Calculated properties

r²SCAN ΔSCF on r²SCAN+rVV10 geometries gives a C atom (bonded to 2 H, N and C) of intact adsorbed HNEtMe on clean (111) surface of rhodium (adsorbed at an areal density of 1.01/nm²) (remark: not checked against measurements) a core-level C 1s binding-energy shift (relative to C bonded to 2 H, N and C in gaseous HNEtMe, after adding the adsorbate-free surface's work function) of -0.46 eV, an initial-state part of the C 1s shift (relative to C bonded to 2 H, N and C in gaseous HNEtMe, after adding the adsorbate-free surface's work function) of 1.89 eV and a final-state (screening) part of the C 1s shift (relative to C bonded to 2 H, N and C in gaseous HNEtMe, after adding the adsorbate-free surface's work function) of -2.35 eV. r²SCAN ΔSCF on r²SCAN+rVV10 geometries predicts that a C atom (in C5H5Ni; bonded to H, 2 C and Ni; one of 5 alike) of the adsorbed product of the step Si-H* + NiCp2 → Si-Ni(C5H5)* + CpH on Si(100)-(2×1), with one H on each dimer atom (coverage 0.85 per nm²) (remark: not checked against measurements; the product may have lower forms; less sure, as electrons probably drifted into a level that the hole pulls down) has a C 1s CLS relative to C coordinated to 4 H in an isolated CH4 molecule of -1.65 eV and a final-state contribution to the C 1s core-level shift relative to C bonded to 4 H in gas-phase CH4 of -3.47 eV. PBEsol ΔSCF on r²SCAN+rVV10 geometries predicts that a C atom (in C6H20AlN3; bonded to 3 H and N; C-N 1.45 Å) of reacted Al(NMe2)3 (turned into C6H20AlN3 (with H2 from the slab, on O)) on hydroxylated α-quartz SiO2(0001) (9.7 geminal OH/nm²) (adsorbed at an areal density of 0.70/nm²) (remark: not checked against measurements; other products may be lower) has a C 1s core-level shift (CLS) with respect to carbon bonded to 3 H and one N in the free tris(dimethylamido)aluminium molecule of 0.08 eV. r²SCAN ΔSCF on r²SCAN+rVV10 geometries gives a C atom (in C6H18N3Ta; bonded to 3 H and N; one of 6 alike) of the adsorbed product of the step O-H* + O-Ta(NMe2)4* → (O)2Ta(NMe2)3* + HNMe2 (earlier: Ta(NMe2)5 binds at O-H and loses NMe2 as HNMe2) on a-Ta2O5 functionalized with OH at 4.7 groups/nm² (adsorbed at an areal density of 0.79/nm²) (remark: not checked against measurements; one small patch, and a learned potential made the glass; the surface is metastable, as it has a lower form; the product may have lower forms) a C 1s core-level shift vs. C bonded to 3 H and N in gas-phase Ta(NMe2)5 of -0.06 eV, an initial-state part of the C 1s shift (relative to C bonded to 3 H and N in gaseous Ta(NMe2)5) of 0.81 eV and a final-state (screening) part of the C 1s shift (relative to C bonded to 3 H and N in gaseous Ta(NMe2)5) of -0.87 eV. PBEsol ΔSCF on r²SCAN+rVV10 geometries predicts that a C atom (bonded to 2 H, N and C) of intact adsorbed (3-aminopropyl)triethoxysilane on hydroxylated monoclinic ZrO2(-111), with 4.5 bridging OH per nm² (coverage 0.75 per nm²) (remark: not checked against measurements; a bond of the surface opens) has a core-level C 1s binding-energy shift (relative to C bonded to 2 H, N and C in gaseous APTES) of -0.42 eV. r²SCAN ΔSCF on r²SCAN+rVV10 geometries gives a C atom (in C5H5; bonded to H and 2 C, and to Ta of the surface) of the adsorbed product of the step RuCp2 → Ru(C5H5)* + C5H5* on clean (110) surface of tantalum (adsorbed at an areal density of 0.81/nm²) (remark: not checked against measurements; the product may have lower forms) a C 1s CLS (reference: C bonded to H, 2 C and Ru in RuCp2 gas, adsorbate-free surface WF added) of -1.33 eV, an initial-state part of the C 1s shift (relative to C bonded to H, 2 C and Ru in gaseous RuCp2, after adding the adsorbate-free surface's work function) of 1.43 eV and a final-state (screening) part of the C 1s shift (relative to C bonded to H, 2 C and Ru in gaseous RuCp2, after adding the adsorbate-free surface's work function) of -2.76 eV. PBEsol ΔSCF on r²SCAN+rVV10 geometries gives a C atom (in C8H25HfN4; bonded to 3 H and N; C-N 1.45 Å; one of 4 alike) of reacted Hf(NMe2)4 (turned into C8H26HfN4O (with H2O from the slab, on Ge and O)) on Ge(100)-(2×1) slab with one OH at the same end of every dimer in a row and one H at the opposite end (adsorbed at an areal density of 0.78/nm²) (remark: not checked against measurements; other products may be lower) a carbon 1s core-electron binding-energy shift relative to C bonded to 3 H and N in gaseous Hf(NMe2)4, averaged over 8 such atoms of -1.14 eV. r²SCAN ΔSCF on r²SCAN+rVV10 geometries gives a C atom (bonded to H and 2 C, and to Si of the surface) of adsorbed MgCp2 (with a ligand detached from its metal) on clean (010)-oriented NiSi surface (Pnma convention, b shorter than a and c) (adsorbed at an areal density of 0.89/nm²) (remark: not checked against measurements; the thin slab distorts; the surface is metastable, as it has a lower form; partly dissociated, with a bond stretched by over 18%; at best metastable, as a reacted form is lower) a core-level C 1s binding-energy shift (relative to C bonded to H, 2 C and Mg in gaseous MgCp2, after adding the adsorbate-free surface's work function) of -0.88 eV, an initial-state part of the C 1s shift (relative to C bonded to H, 2 C and Mg in gaseous MgCp2, after adding the adsorbate-free surface's work function) of 1.48 eV and a final-state (screening) part of the C 1s shift (relative to C bonded to H, 2 C and Mg in gaseous MgCp2, after adding the adsorbate-free surface's work function) of -2.36 eV. HSE06 ΔSCF gives a C atom (bonded to 1 C at 1.52 Å and 3 Si at 1.97 to 1.98 Å; 1.6 Å from the defect's centre; 3.2 Å into the 4H-SiC from the interface at the C face (000-1) of 4H-SiC) at a Si vacancy (charge +2; 3.8 Å into the 4H-SiC from the interface at the C face (000-1) of 4H-SiC) in a stack of SiO2/4H-SiC (polar faces) (remark: atoms' shifts narrowly missed their lab check; one small model of the interface; atoms move off their sites) a C 1s core-level shift relative to the mean binding energy inside defect-free 4H-SiC of 2.02 eV. PBEsol ΔSCF on r²SCAN+rVV10 geometries predicts that a C atom (bonded to 3 H and C; one of 2 alike) of intact adsorbed iPrOH on clean anatase TiO2(101) surface (adsorbed at an areal density of 0.86/nm²) (remark: not checked against measurements) has a C 1s CLS referenced to C bonded to 3 H and C in the free iPrOH molecule, mean of 2 such atoms of -0.41 eV. PBEsol ΔSCF on r²SCAN+rVV10 geometries gives a C atom (bonded to H, 2 C and Hf, and to W of the surface) of intact adsorbed HfCp(NMe2)3 on clean (110) surface of tungsten (adsorbed at an areal density of 0.88/nm²) (remark: not checked against measurements; partly dissociated, with a bond stretched by over 18%) a core-level C 1s binding-energy shift (relative to C bonded to H, 2 C and Hf in gaseous HfCp(NMe2)3, after adding the adsorbate-free surface's work function) of -0.95 eV. RPBE ΔSCF on r²SCAN+rVV10 geometries predicts that a C atom (in C8H24N4Ta; bonded to 3 H and N; one of 8 alike) of reacted Ta(NMe2)5 (split into C8H24N4Ta (on Mo and O) and C2H6N (on Mo)) on O-covered Mo(110) (0.50 ML, threefold sites, 2×1) (adsorbed at an areal density of 0.89/nm²) (remark: not checked against measurements; other products may be lower) has a C 1s BE shift (adsorbate-free surface WF added, ref. C bonded to 3 H and N in PDMAT gas) of -0.26 eV.